{"formula": "ferroelectric sodium nitrite", "case": "-2.4% biaxial strain in the (100) plane", "xc": "DFT (PBEsol)", "energy relative to the unstrained cell [meV/atom]": 3.764, "mean in-plane stress, positive in tension [GPa]": -1.659}
{"formula": "rutile titanium(IV) oxide", "case": "-1.5% biaxial strain in the (100) plane", "xc": "GFN1-xTB (tight binding)", "energy relative to the unstrained cell [meV/atom]": 3.297, "mean in-plane stress, positive in tension [GPa]": -3.775}